Computed values

According to r²SCAN+rVV10, the reaction BuCHCH2 → C6H11* + H* (by C-H scission; BuCHCH2 = 1-hexene) on bare Ru(0001) (1.01 nm² cell) has a Bader partial charge on the reacting C atom in the transition-state structure of -0.39 e and a Bader partial charge on the reacting H atom in the transition-state structure of -0.04 e.